Q: What does PBEsol ΔSCF on r²SCAN+rVV10 geometries give for a surface Mo atom (bonded to H and 10 Mo, and to C of the adsorbate; level with the adsorbate-free surface's top heavy atom) beside the adsorbed product of the step ZnEt* → Zn* + Et* (earlier: ZnEt2 dissociates at its bond to Et) on clean Mo(110) (coverage 0.89 per nm²) (remark: its lab check passed, but had no case like this; the product may have lower forms)?
A: The Mo 3d5/2 binding energy (referenced to the Fermi level, calibrated to one measured line) is 227.75 eV and the Mo 3d5/2 chemical shift referenced to the substrate's own Mo 3d5/2 line is -0.14 eV.

Task: estimate the B2GP-PLYP-D3(BJ)//ωB97X-D3(BJ) result for the gas-phase dissociative ionization e⁻ + BMe2(OiPr) → BMe2 + OiPr⁺ (rearranged) + 2 e⁻ (remark: not checked against measurements).
Answer: thermochemical reaction threshold ΔE(0 K) 11.48 eV

Task: estimate the r²SCAN+rVV10 result for a freestanding (100)-oriented ZrO$_{2}$ thin film 6 cation layers thick, cut from the ferroelectric orthorhombic Pca2_1 phase (polar axis c, 1×2 cell, bare, doped with 1 Si for Zr per 51 Å² cell, dopants in the outermost cation layer) (remark: not checked against measurements).
Answer: solution energy with α-cristobalite consumed and monoclinic ZrO$_{2}$ released -0.084 eV per Si and doping-induced change in the vacuum level difference (dopant-side surface minus opposite surface) 0.87 eV

Q: What does PBEsol on r²SCAN+rVV10 geometries give for a freestanding (101)-oriented ZrO$_{2}$ thin film 8 cation layers thick, cut from the ferroelectric orthorhombic Pca2_1 phase (polar axis c, with 3 HCl taken up on each face per 37 Å² cell) (remark: not checked against measurements)?
A: The energy of the uncleaved crystal above the bulk monoclinic phase (space group P21/c) is 52.3 meV per cation.

Task: estimate the PBE0-D3(BJ) result for the gas-phase reaction TeMe(vinyl) → TeMe + vinyl (remark: not checked against measurements; spin-orbit coupling is treated only roughly).
Answer: bond-breaking enthalpy at 298 K 257.4 kJ mol⁻¹ and reaction entropy at 298 K and 1 bar 165 J/(mol K)

Task: estimate the r²SCAN+rVV10 result for the etch step F2(g) → F (on a further Ge and a further Si) + F (on the site's own Si), with the surface's Ge-Si parted (the first reaction of F2 near the Si-Ge dimer bond of (*Ge)2(*GeF)SiF) on Si$_{0.5}$Ge$_{0.5}$(100) 2×1 with a single F bonded to each dimer atom (at a site where one Ge atom starts bonded to F at 1.74, Si at 2.40, Si at 2.41, Si at 2.46 Å, 1.22 nm² cell) (remark: not checked against measurements; one random arrangement of the alloy).
Answer: adsorption energy before reaction (negative if bound) -0.22 eV and energy of reaction, separated reactants to product -6.94 eV

Q: What does harmonic transition-state theory on RPBE//rev-vdW-DF2 give for the reaction Al(N(CH3)2)2(Cp)* → Al(N(CH3)2)2* + (Cp)* on Al-terminated θ-CuAl2(001)?
A: The log10 of the forward rate constant in s⁻¹ at 200 °C is 4.6, the log10 of the forward rate constant in s⁻¹ at 300 °C is 6.0, the log10 of the forward rate constant in s⁻¹ at 400 °C is 7.0, the base-10 logarithm of the per-site reverse rate constant in s⁻¹ at 300 °C and unit coverages is 3.5 and the common logarithm of the reaction probability per molecule striking the surface from the gas at 300 °C is -6.5.

Task: estimate the optB88-vdW//rev-vdW-DF2 result for the reaction Si(CH3)(OC(CF3)(CHC(CF3)(O)))* → hfac* + SiCH3* on Cu(111) (hfac: hexafluoroacetylacetonate) (remark: the same calculation in rev-vdW-DF2 missed its lab check; the top lies below the separated reactants or products).
Answer: activation energy (E$_{a}$) relative to the adsorbed reactant state 0.50 eV

Q: What does RPBE//rev-vdW-DF2 give for *CCH$_{2}$CH$_{2}$C + *O → *CCH$_{2}$CHC + *OH on Ir(111) (remark: not checked against measurements)?
A: The surface reaction energy ΔE, each adsorbate in its own cell is 0.63 eV.

Task: estimate the PBE0-D3(BJ)//ωB97X-D3(BJ) result for the gas-phase dissociative electron attachment e⁻ + NiMe → Ni + CH3⁻ (remark: not checked against measurements; the double hybrid and the other functionals disagree).
Answer: thermochemical reaction threshold ΔE(0 K) 2.48 eV

Task: estimate the RPBE//rev-vdW-DF2 result for CHC loss from cyclo[C(CHC)CCCHCH]* on Ru(10$\bar{1}$5) to give cyclo[CCCCHCH]* and CHC*.
Answer: activation energy (E$_{a}$) relative to the adsorbed reactant state 1.13 eV

Q: What does rev-vdW-DF2 give for CNH on (110)-oriented tetragonal MoSi$_{2}$ with a mixed Mo/Si terminating layer?
A: The smallest bond length between C of the adsorbate and Si of the surface is 1.90 Å, the smallest bond length between C of the adsorbate and Mo of the surface is 2.25 Å, the smallest bond length between N of the adsorbate and Mo of the surface is 2.22 Å, the internal C-N bond length of the adsorbate is 1.35 Å and the internal N-H bond length of the adsorbate is 1.03 Å.